Simulation summary

With ωB97X-D3(BJ), we obtain for gaseous InCl2(PH3)⁺ (singlet, cation of: dichloro(phosphine)indium) a zero-point vibrational energy of 0.811 eV, a lowest harmonic vibrational frequency of 44 cm⁻¹ and a highest normal-mode frequency (harmonic) of 2563 cm⁻¹.